Simulation summary

With HSE06 on r2SCAN geometries, we obtain for an O atom (bonded to 2 Ga and 1 Zn; 3.77 Å from the defect) at interstitial H (charge -1; as a hydroxyl; nearest metals Ga at 2.5 Å, Zn at 2.5 Å, Zn at 2.5 Å, Ga at 3.0 Å and Ga at 3.0 Å) in amorphous ternary oxide containing gallium and zinc in a mole ratio of 2 to 1 (remark: such values missed their lab check; a learned potential made the glass; metals trap two of the electrons; includes a lasting rearrangement of the glass) a ¹⁷O C_Q of 5.22 MHz. Calculations on W self-diffusion along the coincidence interface of W(001) with TiN(001) (matched at 8:9 surface cells, rotated by 45°, TiN strained by -0.2% and -0.2%) with RPBE (remark: the same calculation in r2SCAN missed its lab check; an idealized interface; may depend on the cell's width) yield a minimum activation energy over directions, referenced to bulk diffusion of -1.84 eV. Calculations on the dissociation of adsorbed Al(C2H5)Cl into adsorbed Al(C2H5) and Cl on the Al/Ru-terminated RuAl(110) surface with optB88-vdW//rev-vdW-DF2 (remark: this method puts whole depositions too far uphill) yield a surface reaction energy ΔE, each adsorbate in its own cell of 0.01 eV. Calculations on an isolated [100] nanowire with a diameter of 0.83 nm, made of AlNb3 (Pm-3n) (16 atoms per repeat, as Al4Nb12, 300 K, current along the wire) with r2SCAN meta-GGA (remark: not checked against measurements; magnetic here, unlike the bulk, perhaps spuriously; another spin state competes; another spin state is nearly tied, and may conduct very differently; very sensitive to the Fermi level) yield a ballistic conductance G with a rigid -0.2 eV shift of the Fermi level of 4.39 G₀, a ballistic conductance G with a rigid -0.1 eV shift of the Fermi level of 3.52 G₀, a ballistic conductance G with a rigid +0.1 eV shift of the Fermi level of 3.18 G₀ and a ballistic conductance G with a rigid +0.2 eV shift of the Fermi level of 5.17 G₀. With HSE06 hybrid DFT, we obtain for an interstitial Ta atom in C-type Sc2O3 a minimum Ta–O interatomic distance in charge state +5 of 1.95 Å, a minimum Ta–O interatomic distance in charge state +4 of 1.99 Å, a minimum Ta–O interatomic distance in charge state +3 of 2.04 Å, a minimum Ta–O interatomic distance in charge state +2 of 2.13 Å, a minimum Ta–O interatomic distance in charge state +1 of 2.15 Å and a minimum Ta–O interatomic distance in charge state 0 of 2.19 Å. Calculations on a near-interface O vacancy plus N at the 4H-SiC(0001)/Al2O3 interface (0.8 Å into the amorphous Al2O3 from interface 1, the Si face, (0001), of 4H-SiC against Al2O3) with r2SCAN meta-GGA (remark: one site in one model; shallow levels aren't counted; includes a wider rearrangement of the stack) yield a lowest-formation-energy charge state with the Fermi level at the valence band edge of 4H-SiC of 0.00 e and a stable defect charge in the n-type limit (EF = E_CBM) of 4H-SiC of -1 e. With PBEsol on HSE06 geometries, we obtain for Cd on Ga's site next to Mn on Ga's site in wurtzite GaN (P63mc) (charge -1, spin 2, about Cs symmetry, nucleus: Ga with 4 N at 1.92 to 1.96 Å, 3.2 Å from the atom with the most spin, mean of 2 alike) a ⁶⁹Ga quadrupolar coupling constant CQ of -4.24 MHz and a net unpaired spin inside the atomic Voronoi polyhedron of 0.016 electrons. Calculations on a Pt dopant on an Al site in AlN (charge -1, spin 1, about Cs symmetry, nucleus: Al with 4 N at 1.85 to 1.91 Å, 3.03 Å from the atom with the most spin) with r2SCAN on HSE06 geometries yield a quadrupole coupling constant CQ(²⁷Al) of -4.55 MHz and a net unpaired spin inside the atomic Voronoi polyhedron of 0.003 electrons. Calculations on an interstitial Mn atom in Al3InP4 (P-43m) (an ordered alloy) with DD-RSH-CAM (remark: this charge state isn't settled) yield a minimum Mn–P interatomic distance in charge state +2 of 2.41 Å, a minimum Mn–P interatomic distance in charge state +1 of 2.46 Å and a minimum Mn–P interatomic distance in charge state 0 of 2.41 Å. Calculations on the reaction Si3H8* → SiH3SiHSiH3* + H* on Ni/Si-terminated NiSi(111) precovered with 0.6 iPr-dad per nm² (1.54 nm² cell, iPr-dad: 1,4-diisopropyl-1,4-diazabutadiene) with harmonic transition-state theory on RPBE//rev-vdW-DF2 (remark: getting through the layer probably has a higher barrier; no saddle, as the path falls straight to the products) yield a log10 of the reverse rate coefficient in s⁻¹ per surface site at 300 °C, for unit coverages of the reacting species of 0.5 and a log10 of the reactive uptake coefficient at 300 °C, excluding site blocking by the layer of -8.6. With r2SCAN+rVV10, we obtain for the etch step (*N)SiCl3 + HCl(g) → *NH + SiCl4(g) (HCl breaking the last Si-N back bond; once the site has reacted with 2 HCl) on β-Si3N4(0001) with 6.0 Cl and 6.0 NH per nm² (1.50 nm² cell) (remark: includes the strain of a crowded layer) a Si-Cl distance at the transition state (a bond that the reaction forms) of 3.13 Å, a N-H distance at the transition state (a bond that the reaction forms) of 1.45 Å, a chlorine–hydrogen separation in the transition state for the bond that breaks of 1.49 Å, a silicon–nitrogen separation in the transition state for the bond that breaks of 1.84 Å and a lower-bound value of the transition structure's imaginary frequency of 649 cm^-1. Calculations on the reaction Ge-S + H2S → Ge-SH + H-S of one molecule with one Ge-S bond in glassy GeS2 (at one 2.14 Å bond picked for a low transition state, with the attacked Ge bonded to 3 S, and the leaving S to 2 Ge at an angle of 100° to the bond) with rev-vdW-DF2 on r2SCAN+rVV10 geometries (remark: the same calculation in r2SCAN+rVV10 missed its lab check on reaction energies; a learned potential made the glass; the attacked bond doesn't fully break) yield a ΔE_rxn (vs. free molecule + empty glass, negative = favourable) of -0.84 eV. Calculations on an Al dopant on a Ga site complexed with a Si dopant on a Ga site in β-Ga2O3 (charge +1, at a 6-fold site of Ga and a 4-fold site of Ga, Cs symmetry, local vibrational mode: the 3rd highest of 4) with r2SCAN meta-GGA (remark: its lab check passed, but had no case like this) yield an ω_harm of 858 cm^-1 and a wavenumber ν̃ in the harmonic approximation (Si-30 replacing Si-28 on the defect's Si site) of 849 cm^-1. Calculations on the dissociation of TiCl4* into TiCl3* and Cl* on the Si-terminated C54 TiSi2(111) surface precovered with 17.6 H atoms/nm² (1.36 nm² cell) with optB88-vdW//rev-vdW-DF2 (remark: the same calculation in rev-vdW-DF2 missed its lab check on clean surfaces' barriers; the surface itself rearranges; the layer has a lower arrangement that the search missed; the barrier may be too high, as the path starts above the reactants' lowest state; the search may have missed a lower arrangement of the layer; may include a further rebuilding of the surface) yield a forward activation barrier from the adsorbed reactant of 0.82 eV. With r2SCAN+rVV10, we obtain for an isolated (01-11)-oriented La2O3 film with 6 cation layers, taken from the hexagonal P-3m1 structure (indexed on a 3.9 × 3.9 × 6.1 Å cell, 2×1 cell, with 3 HF taken up on each face per 55 Å² cell) (remark: not checked against measurements) an interlayer spacing between cation layers 1 and 2 (numbered from the surface, averaged over both faces) of 3.053 Å, an interlayer spacing between cation layers 2 and 3 (numbered from the surface, averaged over both faces) of 3.021 Å and an interlayer spacing between cation layers 3 and 4 (numbered from the surface, averaged over both faces) of 2.954 Å. Calculations on a P atom (bonded to 3 H, and to Hf of the surface) of intact adsorbed PH3 on aminated monoclinic HfO2(001) (bridging NH2: 3.8 nm⁻², bridging OH: 3.8 nm⁻²) (coverage 0.95 per nm²) with r2SCAN ΔSCF on r2SCAN+rVV10 geometries (remark: its lab check passed, but had no case like this; the surface is metastable, as it has a lower form) yield a P 2p3/2 binding energy (referenced to the vacuum level of the adsorbate-free surface, calibrated to one measured line) of 136.10 eV. With ωB97M-V without VV10//ωB97X-D3(BJ), we obtain for gaseous Ru(NH2)(hfac)(CO)2 (name: amidodicarbonyl(hexafluoroacetylacetonato)ruthenium) a μ of 1.65 D. With RPBE on rescaled r2SCAN geometries, we obtain for an isolated [100] nanowire with a diameter of 1.69 nm, made of RhSi (P213) (82 atoms per repeat, as Rh41Si41) (remark: partly reconstructed from the ideal cut) a density of states at the Fermi level of 0.370 states/(eV atom). With r2SCAN+rVV10, we obtain for wurtzite AlN with 6.25% Ca on the cation sublattice compensated by V_N on 2.08% of N sites (stress-free, one quasi-random Al45Ca3N47 cell, lowest unconstrained path found for polarization reversal in 48 formula units) a VTS per cation of 21.77 Å3, a c/a at the transition state of 1.599 and a theoretical energy gap (at the transition state) of 1.96 eV. Calculations on the reaction Sc(cyclo[C(CH2)CHCHCHCH])(MeCp)* → Sc(MeCp)* + cyclo[C(CH2)CHCHCHCH]* on Sc/Si-terminated ScSi(010) (axes c < a < b) with harmonic transition-state theory on rev-vdW-DF2 (remark: this method missed its lab check on barriers; DFT didn't follow the whole path) yield a log10 kf(200 °C) in s⁻¹ of -2.7, a log10 kf(300 °C) in s⁻¹ of 0.2, a log10 kf(400 °C) in s⁻¹ of 2.3 and a log10 of the reverse rate coefficient in s⁻¹ per surface site at 300 °C, for unit coverages of the reacting species of 6.4. With rev-vdW-DF2, we obtain for Rh(MeCp) adsorbed on Rh(211) precovered with 5.6 O per nm² (1.07 nm² cell) (remark: this method missed its lab check on clean surfaces; the search may have missed a lower arrangement of the layer) a formation energy w.r.t. Rh(s) + CH4(g) + H2(g) of 4.77 eV. With r2SCAN+rVV10//rev-vdW-DF2, we obtain for N2 adsorbed on the (0001) surface of ruthenium precovered with 1.3 hfac per nm² (1.59 nm² cell, hfac: hexafluoroacetylacetonate) (remark: the same calculation in rev-vdW-DF2 missed its lab check on clean surfaces) a chemisorption or physisorption energy (negative if bound) of -0.92 eV. Calculations on an In dopant on a Sn site complexed with an In dopant on a Sn site in tetragonal rutile SnO2 (charge +1, spin 3/2, about C1 symmetry, nucleus: Sn with 6 O at 2.01 to 2.16 Å, 5.17 Å from the atom with the most spin) with r2SCAN on HSE06 geometries (remark: a lower, rearranged state exists; a state with opposed spins is lower; the ground state is unsure; the isotropic part lacks core polarization) yield an isotropic ¹¹⁹Sn hyperfine coupling constant A_iso of 44.3 MHz and a ¹¹⁹Sn dipolar hyperfine coupling T (A∥ = a_iso + 2T) of 1.85 MHz. Calculations on the reaction CH4* → CH3* + H* on Al-terminated Al3Ti(110) precovered with 8.6 CH3 per nm² (1.4 nm² cell) with harmonic transition-state theory on optB88-vdW//rev-vdW-DF2 (remark: the same calculation in rev-vdW-DF2 missed its lab check on clean surfaces' barriers; the surface itself rearranges; the layer rearranges into a lower form than its reference; an adsorbed state may be short-lived; the layer has a lower arrangement that the search missed; counts from the reactant's rearranged layer; the top may be too high, as its layer is in a higher form than the reactant's; the layer is metastable) yield a log10 kf(200 °C) in s⁻¹ of -19.5, a log10 kf(300 °C) in s⁻¹ of -14.4 and a log10 kf(400 °C) in s⁻¹ of -10.8. Calculations on bulk AlP (F-43m) in which 3.12% of the phosphorus sites are occupied by silicon (impurity density 7.6×10²⁰ cm⁻³) (periodic array of neutral dopants, at the undoped r2SCAN lattice, site symmetry -43m, no spin-orbit coupling) with HSE06 on r2SCAN geometries (remark: not checked against measurements; another form is close in energy, and other methods may prefer it; unreliable, as the coarse k-mesh may polarize the carriers falsely; its carriers are neither clearly free nor bound) yield a conduction-band-edge spin splitting ΔEc (minority − majority) of 0.006 eV. Calculations on a Si atom (bonded to 4 Si at 2.37 to 2.43 Å; 2.9 Å from the defect's centre; 2.1 Å into the Si from the interface) at interstitial H (charge -1; 1.0 Å into the Si from the interface) in a stack of Si4O5N2 film on the Si(001) substrate with PBEsol ΔSCF on HSE06 geometries (remark: atoms' shifts narrowly missed their lab check; one small model of the interface; a bond of the stack has broken; the frozen core made Si's shifts 12% too large in test molecules) yield a ΔBE (Si 2p, same atom, with defect minus without) of -0.41 eV, a Si 2p binding-energy shift excluding final-state screening, vs. the same atom with no defect of -0.39 eV and a screening part of the defect-induced Si 2p core-level shift (same atom, with vs. without the defect) of -0.02 eV. With rev-vdW-DF2, we obtain for a 2-atom Pt cluster on monolayer MoSe2 (lowest form found, unreacted with the surface) (remark: the same calculation in r2SCAN+rVV10 missed its lab check; the flat form isn't level) an island binding energy per atom with respect to well-separated adatoms (> 0 if bound) of 0.14 eV, an E_detach (one atom to an isolated adatom) of 0.27 eV and an E_f/atom, referenced to the bulk metal of 2.83 eV. With DFT (PBEsol), we obtain for diffusion of the Si self-interstitial along the coincidence interface of Si-terminated NiSi2(111) with Ti-terminated TiN(111) (matched at 7:12 surface cells, rotated by 10.9°, TiN strained by -2.8% and -2.8%) (remark: the same calculation in r2SCAN missed its lab check; an idealized interface; a path might leave an antisite behind) a migration barrier Em, [-101] direction of 1.71 eV and a migration barrier Em, [1-21] direction of 1.71 eV. Calculations on N on As's site next to Se on As's site in zinc-blende GaAs (F-43m) (charge 0, spin 1/2, about Cs symmetry, nucleus: Ga with 4 As at 2.45 to 2.47 Å, 4.31 Å from the atom with the most spin, mean of 2 alike) with r2SCAN on HSE06 geometries (remark: this charge is never the stable one; the cell is far too small for this state; rough, as it's sensitive to the k-mesh; the isotropic part lacks core polarization; in a test radical the isotropic part was over 25% off the all-electron value) yield an isotropic hyperfine parameter a(⁶⁹Ga) of 191 MHz and an axial hyperfine coupling constant b of ⁶⁹Ga (with A∥ = a + 2b) of 3.37 MHz. With r2SCAN on r2SCAN+rVV10 geometries, we obtain for a C atom (bonded to 4 C) of intact adsorbed tBuCOOH on hydroxylated (-111) face of monoclinic-phase ZrO2 bearing 4.5 bridging OH groups per square nanometer (coverage 0.75 per nm²) (remark: at best metastable, as a reacted form is lower) a net Bader charge of the carbon atom in the ground state of 0.11 e, a Bader charge of C with the core hole (hole charge included) of -1.00 e and a Bader electron gain ΔN of the adsorbate in response to core ionization (overestimates the transferred charge) of 0.09. Calculations on an extra Mn atom in organosilicate glass (SiCOH) with one methyl group to each Si (mean over cells' lowest sites) with HSE06 on r2SCAN geometries (remark: not checked against measurements; the glass is a bond-switching model) yield a trap level Et − Ev (+2/+1) of 3.17 eV and a trap level Et − Ev (+1/0) of 3.48 eV. Calculations on a Li dopant on a Zn site complexed with a vacancy on the Se sublattice in ZnSe (charge -1, C3v symmetry, local vibrational mode: the only one, 2-fold degenerate) with PBEsol at r2SCAN's lattice (remark: the structure may be metastable in r2SCAN) yield a harmonic wavenumber for a supercell of 64 lattice sites with single-k-point sampling of 370 cm^-1.